| compound | space group | system | functional | remark | result |
|---|---|---|---|---|---|
| MnS$_{2}$ (manganese disulphide) | Pa-3 | (001)-oriented surface, t$_{film}$ = 11.0 Å | PBE | - | N(E) within ~0.2 eV of E$_{F}$ 0.529 states/eV per atom; spin polarization around the Fermi energy -93.77 %; largest on-site spin moment 2.845 Bohr magnetons |
| Cu2Zn | C2/m | - | LDA | - | N(E) within ~0.2 eV of E$_{F}$ 0.273 states/eV per atom |
| Au4Cu | R-3m | (10-11) surface, 7.6 Å film | PBE | - | N(E) within ~0.2 eV of E$_{F}$ 0.326 states/eV per atom |
| titanium palladium germanide TiPdGe | P-62m | (10-10)-oriented surface, t$_{film}$ = 13.2 Å | optB88-vdW | - | N(E) within ~0.2 eV of E$_{F}$ 0.542 states/eV per atom |
| epsilon-AuSn$_{2}$ (100) surface | - | t$_{film}$ = 3.5 Å | PBE | - | N(E) within ~0.2 eV of E$_{F}$ 0.453 states/eV per atom |
| ZrTi$_{2}$N$_{2}$O | I4mm | - | PBEsol | - | N(E) within ~0.2 eV of E$_{F}$ 0.517 states/eV per atom |
| intermetallic PtAu | P4/mmm | - | optB88-vdW | - | N(E) within ~0.2 eV of E$_{F}$ 0.796 states/eV per atom; average Fermi velocity 4.877 10⁵ m/s |
| TiSi$_{2}$ (titanium disilicide) | - | (001) film, ~11 Å thick | r²SCAN | - | N(E) within ~0.2 eV of E$_{F}$ 0.516 states/eV per atom |
| tetragonal tungsten silicide (001) surface | - | t$_{film}$ = 3.9 Å | LDA | - | N(E) within ~0.2 eV of E$_{F}$ 1.135 states/eV per atom |
| intermetallic TaCu (10-10) surface | R-3m | t$_{film}$ = 4.0 Å | PBEsol | - | N(E) within ~0.2 eV of E$_{F}$ 0.899 states/eV per atom |
| Mo$_{2}$As$_{2}$O | R-3m | - | PBEsol | - | N(E) within ~0.2 eV of E$_{F}$ 0.696 states/eV per atom |
| AuCuSn2 | - | (10-10) film, about 8 Å thick, with In for the outermost Sn | PBE | - | N(E) within ~0.2 eV of E$_{F}$ 0.360 states/eV per atom |
| strontium aluminum silicide SrAl$_{2}$Si$_{2}$ | P-3m1 | - | WC | - | N(E) within ~0.2 eV of E$_{F}$ 0.143 states/eV per atom |
| lautite (CuAsS) | Pnma | (001) surface, 8.0 Å film | PBEsol | - | N(E) within ~0.2 eV of E$_{F}$ 0.529 states/eV per atom |
| CoNiAl2 | P21 | (001) surface, 18.3 Å film | PBEsol | - | N(E) within ~0.2 eV of E$_{F}$ 0.717 states/eV per atom |
| zirconium tantalum carbide Zr$_{4}$TaC$_{5}$ | I4/mmm | (110)-oriented surface, t$_{film}$ = 4.6 Å | rev-vdW-DF2 | - | N(E) within ~0.2 eV of E$_{F}$ 0.259 states/eV per atom |
| Al (aluminium) | Fm-3m | (001)-oriented surface, t$_{film}$ = 6.1 Å | PBE | doubtful | N(E) within ~0.2 eV of E$_{F}$ 0.394 states/eV per atom |
| 3R-Nb$_{2}$CS$_{2}$ | - | sheet, 1 monolayer | LDA | - | N(E) within ~0.2 eV of E$_{F}$ 0.286 states/eV per atom |
| lithium silver germanide LiAg$_{2}$Ge | Fm-3m | (110)-oriented surface, t$_{film}$ = 6.8 Å | PBEsol | - | N(E) within ~0.2 eV of E$_{F}$ 0.351 states/eV per atom |
| tungsten molybdenum silicide WMoSi$_{4}$ | P2$_{1}$/m | (010)-oriented surface, t$_{film}$ = 6.8 Å | PBE | - | N(E) within ~0.2 eV of E$_{F}$ 0.595 states/eV per atom |
| intermetallic CoAl$_{2}$ (11-20) surface | P-3m1 | t$_{film}$ = 4.1 Å | PBEsol | - | N(E) within ~0.2 eV of E$_{F}$ 0.876 states/eV per atom; spin polarization around the Fermi energy -48.44 %; largest on-site spin moment 1.359 Bohr magnetons |
| WGeSi | - | (110) film, thickness ~9 Å, Sn replacing the outermost Ge atoms | PBE | - | N(E) within ~0.2 eV of E$_{F}$ 0.709 states/eV per atom |
| half-Heusler TiFeSb (110) surface | - | t$_{film}$ = 4.2 Å | BLYP | - | N(E) within ~0.2 eV of E$_{F}$ 0.784 states/eV per atom; spin polarization around the Fermi energy -66.35 %; largest on-site spin moment 1.012 Bohr magnetons |
| umangite (Cu$_{3}$Se$_{2}$) | - | - | vdW-DF2 | - | N(E) within ~0.2 eV of E$_{F}$ 0.828 states/eV per atom |